Computed values

diamond (carbon), (110) face, 6.3 Å film, hydrogen-capped
functional: DFT-PBE
electron affinity (EA): 1.04 eV

(001)-oriented orthorhombic perovskite barium zirconium sulfide surface, 13.9 Å film
functional: DFT-PBEsol
surface energy σ: 0.60 J m-2

ScTaO4 (scandium tantalate) (space group I41md), Ta_Sc⁰, 36-atom cell
functional: DFT-PBE
remark: doubtful: the moment doesn't fit the electron count, so bands are partly filled on this k-mesh
calculated largest spacing between adjacent energy levels near the Fermi level: 2.896 eV
calculated energy gap between occupied and unoccupied states: 0.000 eV

Sr2LaFeO6 (space group R-3), Na_Sr, 1 in 6
functional: DFT-PBE
lattice parameter a: 5.936 Å
unit-cell edge length c: 13.91 Å
⟨dNN⟩ (dopant site, 6-fold coordination): 2.552 Å
relative change in mean atomic volume: -0.685 %